DFT results

- Nb6MoCr (100) surface (I4/mmm), 9.0 Å film: GGA-PBEsol density of states within about 0.2 eV of the Fermi energy 1.121 states/eV per atom